The (100) surface of HgZn4S3Se2 (Imm2) (7.9 Å film) was studied in TASK, where its conduction band minimum below the vacuum level equals 3.47 eV. rhombohedral Ti4CrN5 (R-3m, No. 166) was studied in PBEsol+DMFT, where its long-time d-shell moment in the paramagnet (maximum over sites) equals 1.784 μ_B and its maximum instantaneous local moment of a d shell equals 2.363 μ_B. A neutral Sb vacancy (4-fold site) in Ca2Pd4ZnSb3 (P-4m2) (30-atom cell, from the pure elements) was studied in PET-OMAD-S (machine-learned potential), where its formation energy E_f equals 1.91 eV. Within DFT-HSE06, a (100) slab of orthorhombic AlSiP3 (Pnma, No. 62) (5.9 Å film) (remark: doubtful: the cells may differ in a second way, such as a distortion that only some of them made, so their differences needn't come from the stated change) is found to have a surface energy γ of 0.54 J m⁻².